Computed values

Pd on Ge's site in diamond-cubic Ge (Fd-3m) (net spin 1 μB at charge +1 and 0 μB at charge 0) was studied in HISS (remark: the spin is unsure; this method missed its lab check), where its transition level ε(0/+) measured from the VBM equals 0.11 eV and its donor ionization energy (0/+) equals 0.95 eV. Within rev-vdW-DF2//r2SCAN+rVV10, clean monoclinic HfO2(001) substrate after Mo(CO)6 adsorption (undissociated, 0.95 molecules/nm²) (remark: not checked against measurements; the surface is metastable, as it has a lower form; a bond of the surface opens) is found to have a ΔE_ads (negative means binding) of -1.71 eV. Within RPBE//rev-vdW-DF2, the reaction Ti(C6H6)2(g) + SiH3CH3(g) → TiSi(s) + 19/9 C6H6(g) + 2 H2(g) + 1/3 CH4(g) (remark: this method missed its lab check, putting depositions too far uphill) is found to have a ZPE-uncorrected reaction energy (electronic energies only) of -1.48 eV, a thermodynamic driving force as ΔG of reaction at 200 °C, each gas at 1 bar of -2.90 eV, a thermodynamic driving force as ΔG of reaction at 300 °C, each gas at 1 bar of -3.16 eV and a thermodynamic driving force as ΔG of reaction at 400 °C, each gas at 1 bar of -3.43 eV. Within HSE06 on r2SCAN geometries, an O atom (bonded to 1 In and 2 Ga; 3.35 Å from the defect) at interstitial H (charge +1; as a hydroxyl; nearest metals Ga at 2.3 Å, In at 2.8 Å, Ga at 3.0 Å, Zn at 3.1 Å and Ga at 3.2 Å) in amorphous In-Ga-Zn oxide (In:Ga:Zn = 1:4:1) (remark: such values missed their lab check; a learned potential made the glass; includes a lasting rearrangement of the glass) is found to have a ¹⁷O quadrupolar coupling constant C_Q of 5.47 MHz. the inward C diffusion step at the Ti5Si3(0001) surface terminated by Si and Ti (C areal density 2.1 nm⁻², from the energetically preferred site in the top 2.15 Å to that 2.15–4.3 Å below the surface) was studied in rev-vdW-DF2 + harmonic transition-state theory (remark: not checked against measurements), where its rate constant at 200 °C expressed as log₁₀(k/s⁻¹) equals -25.2, its rate constant at 300 °C expressed as log₁₀(k/s⁻¹) equals -18.5 and its rate constant at 400 °C expressed as log₁₀(k/s⁻¹) equals -13.8. The Sb–As complex (Sb_Si–As_Si) in diamond cubic Si (Fd-3m, no. 227) (net magnetization 1 μB (q = +1), 0 μB (q = 0)) was studied in HSE06 (remark: it has rearranged away from the named sites; the pair isn't bound at some charges), where its ΔQ (+1/0) equals 9.32 amu^½ Å and its maximum displacement of any atom between the q = +1 and q = 0 geometries equals 0.94 Å. A C atom (in C6H18N3Zr; bonded to 3 H and N; one of 6 alike) of reacted Zr(NMe2)4 (split into C6H18FN3Zr (with F from the slab, with no bond to the surface) and C2H6N (on Si)) on (0001)-oriented β-Si3N4 with 6.0 F per nm² and 6.0 NH per nm² (areal coverage of 0.67 per square nanometer) was studied in PBEsol ΔSCF on r2SCAN+rVV10 geometries (remark: not checked against measurements; other products may be lower), where its ΔBE C 1s vs. isolated Zr(NMe2)4 molecule (C bonded to 3 H and N, 8-atom average) equals 0.04 eV. Within r²SCAN, an O atom (bonded to 3 Ga; 3.44 Å from the defect) at interstitial H (charge -1; as a hydroxyl; nearest metals Zn at 2.5 Å, Ga at 2.5 Å, Ga at 2.6 Å, Ga at 2.6 Å and Ga at 2.8 Å) in amorphous Ga-Zn-O with Ga:Zn = 5:1 (remark: not checked against measurements; a learned potential made the glass; metals trap two of the electrons; without the cell's charged background, about 0.2 eV higher per unit of positive charge; with the core hole its sign may differ) is found to have an initial-state O 1s core-level shift (CLS) from the mean O binding energy in the defect-free film of -0.30 eV and a ΔEB(O 1s, initial state) with respect to the same site in the defect-free cell of -0.26 eV. The reaction HCl(g) → Cl* + H* (dissociative adsorption) at two atoms of one trimer (bare As and bare As) on clean GaAs(111)B-(2×2) surface (1.66 nm² surface cell) was studied in HSE06-D3(BJ)//r2SCAN+rVV10 (remark: not checked against measurements), where its reactant adsorption energy (negative if bound) equals -0.40 eV, its reaction energy relative to the separated reactants equals 1.02 eV and its energy change from the separated reactants to the product, at the best site located equals 1.02 eV. Within r²SCAN, NbSi2 (P6222, no. 180) (C40-type, [2-1-10] tensile loading, transverse and shear stresses relaxed) is found to have a ρv² of the slowest elastic wave at 15% elongation of 35.0 GPa. gaseous CBrI2 (name: bromodiiodomethyl radical) was studied in binary-encounter-Bethe (BEB) theory on G0W0 levels//ωB97X-D3(BJ) (remark: not checked against measurements), where its total electron impact ionisation cross-section at 8 eV equals 0.00503 Å², its total electron impact ionisation cross-section at 10 eV equals 0.321 Å², its total electron impact ionisation cross-section at 12 eV equals 1.94 Å², its total electron impact ionisation cross-section at 15 eV equals 4.98 Å², its total electron impact ionisation cross-section at 20 eV equals 9.31 Å² and its total electron impact ionisation cross-section at 30 eV equals 14.3 Å². Ge-site-doped SiGe (F-43m) with 7.3×10²⁰ Zn atoms per cm³ (3.12% of that sublattice) (ordered alloy, neutral dopants in a periodic supercell, undoped r2SCAN lattice parameters, without SOC) was studied in r²SCAN (remark: not checked against measurements), where its Fermi energy below the valence band edge for jellium doping of the pure host to the same hole density equals 0.447 eV. Within ωB97M-V//ωB97X-D3(BJ), the gas-phase abstraction Ru(MeCp)2 + OH → Ru(cyclo[C(CH2)CHCHCHCH])(MeCp) + H2O (remark: this method missed its lab check on transition metals' reaction enthalpies) is found to have a H(products) − H(reactants) at 298 K of -99.5 kJ mol⁻¹, a reaction free energy ΔG at 100 °C and 1 bar of -104.5 kJ mol⁻¹, a reaction free energy ΔG at 200 °C and 1 bar of -106.0 kJ mol⁻¹, a reaction free energy ΔG at 300 °C and 1 bar of -107.5 kJ mol⁻¹ and a reaction free energy ΔG at 400 °C and 1 bar of -109.1 kJ mol⁻¹. The Si–Mg complex (Si_B–Mg_B) in cubic BN (lowest-energy structure taken separately for each charge) was studied in DD-r2SCAN (remark: not checked against measurements), where its minimum eigenvalue of the elastic dipole tensor P(q = +1), electron chemical potential at the VBM (positive for a defect that expands the host) equals 37.5 eV, its intermediate principal double-force moment of the defect (elastic dipole, positive = expansive), charge +1, Fermi level at the top of the valence band equals 44.0 eV and its largest principal value of the elastic dipole tensor in charge state +1 with the Fermi level at the VBM (positive for lattice expansion) equals 44.4 eV. the gas-phase reaction In(CH3)2(NH2) + NH3 → In(CH3)(NH2)2 + CH4 was studied in transition-state theory with Eckart tunneling on CCSD(T)//ωB97X-D3(BJ) (remark: the same calculation in ωB97M-V missed its lab check on rates; its basis overbinds saddles with such heavy atoms, so the barrier is probably too low), where its log₁₀ of the rate coefficient in cm³ molecule⁻¹ s⁻¹ at 100 °C in the high-pressure limit equals -25.6, its log₁₀ of the rate coefficient in cm³ molecule⁻¹ s⁻¹ at 200 °C in the high-pressure limit equals -23.2, its log₁₀ of the rate coefficient in cm³ molecule⁻¹ s⁻¹ at 300 °C in the high-pressure limit equals -21.5 and its log₁₀ of the rate coefficient in cm³ molecule⁻¹ s⁻¹ at 400 °C in the high-pressure limit equals -20.3. Mg solute at the Rh Σ5(310)[001] STGB (fcc) (substitutional at Rh site, 1.09 solute atoms/nm²) was studied in r²SCAN, where its minimum Mg-Rh distance equals 2.73 Å, its Bader charge on the magnesium solute equals 1.62 e and its expansion normal to the boundary relative to the clean boundary equals 0.01 Å.